DFT results

r2SCAN gives a neutral gold antisite on the scandium site (next to 6 Au, 2 Pt and 6 Sc) in Sc4PtAu3 (Pmmm, orthorhombic) (32-atom cell, from the pure elements) a defect formation energy of 0.2 eV.
MS-PBEl predicts that a neutral P-on-Al antisite (site 5 of 5) in InAl5N5P (P3m1) (48-atom cell, from the pure elements) (remark: doubtful: it includes the strain energy of another functional's geometry) has a defect formation energy of 4.8 eV.
PBEsol gives a neutral Th vacancy in ThOs2 (Fd-3m) (24-atom cell, Os-rich) a defect formation energy of 2.9 eV.
PET-OMat-S (machine-learned potential) predicts that a neutral vacant strontium site in SrMg6Sn2 (P4/mmm, tetragonal) (36-atom cell, from the pure elements) has a defect formation energy of 2.5 eV.
PBEsol gives a neutral O vacancy (next to 1 P) in SrBPO5 (P3121) (24-atom cell, from the pure elements) a defect formation energy of 4.4 eV.
HSE06 gives a neutral vacant antimony site (site 1 of 2) in In7As5Sb2 (Cm, monoclinic) (42-atom cell, from the pure elements) (remark: doubtful: it includes the strain energy of another functional's geometry) a defect formation energy of 2.3 eV.
PET-OMat-S (machine-learned potential) gives a neutral Rh vacancy in NbRhPtPd (I-4m2) (32-atom cell, from the pure elements) a defect formation energy of 2.0 eV.
r2SCAN+D3(BJ) predicts that a neutral titanium antisite on the tellurium site (site 2 of 7) in Zr3TiSeTe7 (P3m1, trigonal) (36-atom cell, from the pure elements) has a defect formation energy of 3.8 eV.
PBEsol predicts that a neutral vacant molybdenum site in Ta3W2Mo (Pm, monoclinic) (36-atom cell, from the pure elements) has a defect formation energy of 4.1 eV.
PET-OMAD-S+D3(BJ) (machine-learned potential) gives a neutral vacant nitrogen site (site 3 of 4) in YSc4GaN6 (P2/m, monoclinic) (24-atom cell, from the pure elements) a defect formation energy of 4.5 eV.
vdW-DF-C09 predicts that a neutral vacant palladium site in Pt5Pd3 (R-3m, rhombohedral) (32-atom cell, Pd-rich) (remark: doubtful: it includes the strain energy of another functional's geometry) has a defect formation energy of 1.5 eV.
HSE06 gives a neutral vacant oxygen site (next to 2 Ti and 1 W) in HfWTi2O8 (Cmmm, orthorhombic) (24-atom cell, from the pure elements) (remark: doubtful: it includes the strain energy of another functional's geometry) a defect formation energy of 5.1 eV.
MS-B86bl gives neutral fluorine at an interstitial site in Mg2Zn2S3Te (P3m1, trigonal) (32-atom cell, from the pure elements) (remark: doubtful: it includes the strain energy of another functional's geometry) a defect formation energy of -3.4 eV.
r2SCAN predicts that a neutral selenium interstitial in Cd4SSe3 (Amm2, orthorhombic) (32-atom cell, from the pure elements) has a defect formation energy of 1.5 eV.
TM predicts that a neutral vacant nitrogen site (next to 6 Y) in Y2Sc2GaN5 (R-3m, rhombohedral) (30-atom cell, from the pure elements) (remark: doubtful: it includes the strain energy of another functional's geometry) has a defect formation energy of 3.8 eV.
PET-MAD-S 1.6 (machine-learned potential) gives a neutral Zn vacancy in CaAgZn4 (F-43m) (24-atom cell, from the pure elements) a defect formation energy of 0.5 eV.
LDA gives neutral oxygen at an interstitial site in In3Ga2Al3P8 (Pm, monoclinic) (32-atom cell, from the pure elements) (remark: doubtful: it includes the strain energy of another functional's geometry) a defect formation energy of -2.5 eV.
PBEsol gives a neutral vacant tellurium site in La2NTe (Cccm, orthorhombic) (32-atom cell, from the pure elements) a defect formation energy of 3.4 eV.
r2SCAN gives a neutral sulfur antisite on the selenium site (site 2 of 3) in Mg2Pb5S4Se3 (R3m, rhombohedral) (42-atom cell, from the pure elements) a defect formation energy of -0.1 eV.
PBEsol predicts that a neutral vacant bismuth site in MgZr6Bi2 (P31m, trigonal) (27-atom cell, from the pure elements) has a defect formation energy of 3.4 eV.
r2SCAN gives a neutral C vacancy in Y2CSe (P63/mmc) (32-atom cell, from the pure elements) a defect formation energy of 1.8 eV.
LDA gives a neutral vacant lanthanum site in LaSc2NO2 (P-3m1, trigonal) (54-atom cell, from the pure elements) (remark: doubtful: it includes the strain energy of another functional's geometry) a defect formation energy of 1.6 eV.
r2SCAN predicts that a neutral silicon antisite on the gold site in NpAu2Si2 (I4/mmm, tetragonal) (25-atom cell, from the pure elements) (remark: doubtful: it includes the strain energy of another functional's geometry) has a defect formation energy of 1.3 eV.
PBEsol gives a neutral vacant hafnium site (site 2 of 3) in Hf10Ge7 (P-31m, trigonal) (34-atom cell, Ge-rich) a defect formation energy of 1.1 eV.